Simulation summary

CsInSn2Se6 (P1) by HSE06 => calculated smallest direct band-gap energy Eg,dir 2.27 eV
bixbyite V2O3 by r2SCAN (remark: the magnetic order is undecided) => magnetization M 0.80 μ_B/atom